r2SCAN+rVV10 with HSE06 band edges gives a Ge-on-Al substitution in ordered AlSb0.75As0.25 in P-43m, no. 215 (chemically ordered alloy) (remark: a further charge may be stable; this method missed its lab check) a highest stable charge q of 1 e and a lowest stable charge state of 0.00 e.
DD-RSH-CAM gives a Ta-on-Si substitution in β-Si3N4 (remark: this method missed its lab check) a highest stable charge q of 1 e.
hybrid DFT (HSE06) predicts that a Rh-on-Ba substitution in rhombohedral BaTiO3 has a highest stable charge q of 3 e and a lowest stable charge state of -1 e.
hybrid DFT (HSE06) predicts that the Co interstitial in zircon-type HfSiO4 (remark: a lower state may be missing; this method missed its lab check) has a highest stable charge q of 3 e and a lowest stable charge state of -3 e.